Calculated properties

formula; system; functional; remark; result
decomposition of surface-bound Ru(CH₃C(CH)C(CH₂)CH₃) to adsorbed Ru and adsorbed CH₃C(CH)C(CH₂)CH₃ on ruthenium (101̄1); -; RPBE//rev-vdW-DF2; this method puts whole depositions too far uphill; energy change of the surface reaction, each species adsorbed on its own -0.09 eV
the reaction N2O* → NO* + N* on Co(0001); -; optB88-vdW//rev-vdW-DF2; not checked against measurements; energy change of the surface reaction, each species adsorbed on its own -1.74 eV
elementary step NH₃* + Br* ⟶ NH₂* + HBr* on Br-precovered Mo(110) at 3.6 Br per nm²; 1.12 nm² cell; rev-vdW-DF2; not checked against measurements; energy change of the surface reaction, each species adsorbed on its own 1.53 eV
OH-covered amorphous Al₂O₃ (7.2 nm⁻²); etch step *Al + *OH + HCl(g) + H2O(g) → *Al-Cl + H2O(g) + H2O(g) (HCl turning OH into H2O, with H2O as the proton's relay), 1.11 nm² cell; HSE06-D3(BJ)//r²SCAN+rVV10; "not checked against measurements; one patch of a glass that a learned potential made; other bonds change too; the surface is metastable, as it has a lower form"; "overall reaction energy, separated reactants to separated products -0.54 eV; energy of reaction from the isolated reactants to the adsorbed products, without desorption -1.65 eV; energy to desorb both gaseous products 1.12 eV"
Ge-terminated Si(001)-(2×1), clean apart from the reaction site, with Ge as the top atomic layer; "reaction Ge2H5* → GeH2* + GeH3* (decomposition of an adsorbed fragment; the group's GeH3 moves to a surface Ge atom that is three or more bonds from its site, and its Ge atom bonds to a surface Ge atom that is bonded to its site) at the two atoms of one dimer (Ge-Ge2H5 and Ge-H), 2.36 nm² cell"; rev-vdW-DF2//r²SCAN+rVV10; not checked against measurements; reaction energy to the product, at the best site found -0.35 eV
the reaction SiICH3* → SiCH3* + I* on Si-terminated Mo3Si(110); -; optB88-vdW//rev-vdW-DF2; not checked against measurements; energy change of the surface reaction, each species adsorbed on its own -0.12 eV
the reaction cyclo[C(CCH3)CCHCHCH]* → cyclo[CCCHCHCH]* + CH3C* on Si-terminated CoSi2(111); -; rev-vdW-DF2; not checked against measurements; energy change of the surface reaction, each species adsorbed on its own 0.84 eV
the reaction cyclo[CH2CH2CHCHCH]* → CpH* + H* on Cu(111); -; r²SCAN+rVV10//rev-vdW-DF2; not checked against measurements; energy change of the surface reaction, each species adsorbed on its own -0.02 eV